Computed values

We ran DD-PBE0 on HSE06 geometries on the Ag interstitial in beta-trisilicon tetranitride (charge 0, spin 1/2, about C3h symmetry, nucleus: N with 3 Si at 1.73 to 1.74 Å, 5.23 Å from the atom with the most spin, mean of 3 alike) and found that its isotropic ¹⁴N hyperfine coupling a is 1.16 MHz, its axial ¹⁴N hyperfine coupling b (A∥ = a + 2b) is 0.08 MHz, its quadrupole coupling eQVzz/h of ¹⁴N is -2.38 MHz and its net spin on the atom (in its Voronoi cell) is 0.002 electrons. When RP-phase Ca5Ti4O13 (Cmc2_1, fully optimized at zero pressure, axes referred to the Ruddlesden-Popper aristotype, a ≤ b) is calculated with DFT-LDA (remark: not checked against measurements), the mean bond angle at the anions that join octahedra is 153.8 degrees and the largest deviation of a cell angle from 90° is 1.0 degrees. We ran HSE06-D3(BJ)//r2SCAN+rVV10 on the reaction NH3(g) → NH2* + H* (dissociative adsorption; NH2 goes to the In atom and H to the P atom) at two bonded surface atoms (bare In and bare P) on pristine (110) facet of InP (1.47 nm² supercell) (remark: r2SCAN+rVV10 missed its lab check on barriers) and found that its activation barrier (from the adsorbed state) is 2.16 eV, its transition-state energy (relative to the separated reactants) is 0.89 eV and its reverse barrier is 0.19 eV. We ran optB88-vdW//rev-vdW-DF2 on the surface reaction WF6* → WF5* + F* on silicon-terminated tetragonal WSi2(112) precovered with 4.8 CH3/nm² (surface cell area 1.24 nm²) (remark: the same calculation in rev-vdW-DF2 missed its lab check on clean surfaces' barriers; the layer rearranges into a higher form than its reference, and a lower one may exist; DFT didn't follow the whole path) and found that its activation barrier from the adsorbed reactant is 1.59 eV and its energy of the transition state relative to the gas-phase reactant is 0.94 eV. We ran LDA on PBEsol geometries on randomly placed Ir atoms on Al sites in Al3Sc (Pm-3m) (12.0 per 100 lattice sites, or 16% of the Al sites) and found that its density of states at the Fermi level is 0.43 states/(eV atom). We ran HSE06 ΔSCF on an N atom (bonded to 3 Si at 1.72 to 1.76 Å; 2.7 Å from the defect's centre; 0.3 Å into the amorphous SiO2 from the interface) at a regular Si-Si bond with added NH (charge 0; 0.8 Å into the Si from the interface) in a stack of nitrided SiO2 layer on (001)-oriented Si (remark: atoms' shifts narrowly missed their lab check; one small model of the interface) and found that its core-level N 1s binding-energy shift (relative to the same atom without the defect) is -0.11 eV. We ran ωB97M-V//r2SCAN+rVV10 on the etch step (*O)2SiF2 + CF3(g) → (*O)SiF2(CF3) + *O• (CF3• breaking the Si-O back bond, from the Si side) on α-quartz SiO2(0001) with 9.7 F per nm² (1.44 nm² cell) (remark: not checked against measurements) and found that its adsorption energy before reaction (negative if bound) is -0.16 eV and its reaction energy (from the separated reactants to the product) is 2.41 eV. We ran ωB97M-V//ωB97X-D3(BJ) on the exit-channel complex of the gas-phase Pt(CH3)2F4 + Al(CH3)3 → Pt(CH3)3F3 + Al(CH3)2F ligand exchange (spin-zero state) (remark: not checked against measurements) and found that its enthalpy at 298 K relative to the separated reactants is -398.4 kJ/mol.